Computed values

With r²SCAN, we obtain for ZnCo$_2$CrN (P4/mmm, tetragonal) a formation energy of -0.1 eV per atom.

With r²SCAN+U, we obtain for InCeBaBr$_6$ (P$\bar{3}$1c, trigonal) a formation energy of -2.0 eV per atom.

With r²SCAN, we obtain for Na2HgPdF8 (P2/m) a formation energy of -2.1 eV per atom.

Calculations on Ag$_2$Sc$_5$ (Ibam, orthorhombic) with r²SCAN yield a formation energy of -0.1 eV per atom.

Calculations on CeTl$_3$Sb$_2$S$_6$ (C2/m, monoclinic) with r²SCAN+rVV10 yield a formation energy of -0.8 eV per atom.

Calculations on Pt$_5$NiCo$_6$ (Immm, orthorhombic) with r²SCAN yield a formation energy of -0.1 eV per atom.

Calculations on TlYC$_2$O$_6$ (C2/c, monoclinic) with r²SCAN yield a formation energy of -2.1 eV per atom.

Calculations on CuCeRbSe$_3$ (Cmcm, orthorhombic) with r²SCAN+rVV10 yield a formation energy of -1.5 eV per atom.

Calculations on Pt$_4$MgYSi$_2$ (Amm2, orthorhombic) with r²SCAN yield a formation energy of -1.0 eV per atom.

With r²SCAN, we obtain for In$_2$Mg$_3$Ca$_2$ (C2/m, monoclinic) a formation energy of -0.3 eV per atom.

Calculations on Zn$_3$Sc$_2$Ge (Fmmm, orthorhombic) with r²SCAN yield a formation energy of -0.5 eV per atom.

Calculations on Al$_3$Pd$_{12}$Zr (P4/mmm, tetragonal) with r²SCAN yield a formation energy of -0.7 eV per atom.

With r²SCAN, we obtain for AgMg$_2$Sc (F$\bar{4}$3m, cubic) a formation energy of -0.1 eV per atom.

Calculations on YTiP (P4/nmm) with r²SCAN yield a formation energy of -1.2 eV per atom.

With r²SCAN, we obtain for LiBH$_2$ (Cm, monoclinic) a formation energy of -0.3 eV per atom.

With r²SCAN+rVV10, we obtain for C$_{12}$H$_{18}$N$_8$O$_6$ (P$\bar{1}$, triclinic) a formation energy of -0.2 eV per atom.

Calculations on Sr2Pd3Sb (R-3m) with r²SCAN yield a formation energy of -0.8 eV per atom.

Calculations on Hf2Pd8P (Immm) with r²SCAN yield a formation energy of -0.7 eV per atom.

Calculations on IrNi$_3$Sb$_8$ (P2/m, monoclinic) with r²SCAN yield a formation energy of -0.2 eV per atom.

With r²SCAN, we obtain for Ti5Ga2Te2 (Cmce) a formation energy of -0.6 eV per atom.

Calculations on GaNi$_2$Zr$_2$Sb (I$\bar{4}$2d, tetragonal) with r²SCAN yield a formation energy of -0.8 eV per atom.

With r²SCAN+rVV10, we obtain for KFrBr$_2$ (R$\bar{3}$m, rhombohedral) a formation energy of -1.9 eV per atom.

Calculations on Al$_2$IrRhFe$_2$Zr$_2$ (P$\bar{4}$m2, tetragonal) with r²SCAN yield a formation energy of -0.6 eV per atom.

Calculations on PtNiF$_2$ (R$\bar{3}$m, rhombohedral) with r²SCAN+U+rVV10 yield a formation energy of -1.2 eV per atom.

Calculations on C$_{10}$H$_{10}$F$_6$N$_2$Ti (Ibam, orthorhombic) with r²SCAN+rVV10 yield a formation energy of -0.9 eV per atom.

With r²SCAN+U, we obtain for Np$_3$Ba$_4$LiO$_{12}$ (R$\bar{3}$, rhombohedral) a formation energy of -3.2 eV per atom.

With r²SCAN+rVV10, we obtain for Ga$_2$HgSrCl$_8$ (R$\bar{3}$, rhombohedral) a formation energy of -1.6 eV per atom.

Calculations on Rb3LiTi7O16 (P1) with r²SCAN yield a formation energy of -3.1 eV per atom.

With r²SCAN, we obtain for Ga$_3$CoCa$_3$Ge$_2$ (P$\bar{6}$2m, hexagonal) a formation energy of -0.5 eV per atom.

Calculations on Pd7InBi2Sb2 (C2/m) with r²SCAN yield a formation energy of -0.4 eV per atom.

Calculations on LiPuO$_6$As (P$\bar{1}$, triclinic) with r²SCAN yield a formation energy of -2.2 eV per atom.

With r²SCAN+rVV10, we obtain for BaSb2Se4 (Cc) a formation energy of -0.9 eV per atom.